{"compound": "ordered In₀.₅Al₀.₅N", "space_group": "R3̄m", "method": "PBEsol on HSE06 bands + SOC", "hole mobility perpendicular to the c axis at 300 K [cm2/V·s]": 52.73, "μ_h (∥ c, 300 K) [cm2/V·s]": 119.2, "⟨μ_h⟩ in the strained plane (300 K) [cm2/V·s]": 85.95, "p-type carrier mobility at 300 K, perpendicular to the plane of applied strain [cm2/V·s]": 52.73}
{"compound": "ordered Sn₀.₂Ge₀.₁Si₀.₇", "space_group": "R3m", "method": "r2SCAN", "remark": "doubtful: the gap is so narrow that the bands may be inverted", "conduction-band effective mass [m0]": 0.30}